Computed values

Ga2AlAsSe3 (Cm) / r2SCAN+rVV10 / mass per unit volume 4.77 g/cm^3 / formation energy ΔEcp relative to the most competing phases 51 meV atom⁻¹ / energy of cohesion 3.68 eV/atom
Y₆Cu₂Ag (P6̄2m) / r2SCAN+rVV10 / mass per unit volume 5.56 g/cm^3 / formation energy ΔEcp relative to the most competing phases 46 meV atom⁻¹ / energy of cohesion 4.30 eV/atom / density of states at the Fermi energy 0.44 per eV per atom